Calculated properties

With DFT-r2SCAN, we obtain for an O atom (bonded to 1 In and 3 Zn; 3.86 Å from the defect) at an O vacancy holding two H (charge 0; as two H on metals; the missing O was bonded to 2 In, 1 Ga and 1 Zn; nearest metals Ga at 1.7 Å, Zn at 2.1 Å, In at 2.5 Å, In at 2.8 Å and Ga at 2.9 Å) in amorphous InGaZnO4 of low density (5.53 g/cm³) (remark: such values missed their lab check; a learned potential made the glass) a ¹⁷O C_Q of 2.16 MHz and an asymmetry parameter η of the electric field gradient tensor of 0.27.